First-principles data

Al<sub>3</sub>Pt<sub>3</sub>Zr<sub>2</sub>Hf (space group Amm2); HSE (remark: doubtful: it includes the strain energy of another functional's geometry); energy relative to the composition-weighted average of HfPtAl and ZrPtAl in their P-62m forms: 1.567 meV/atom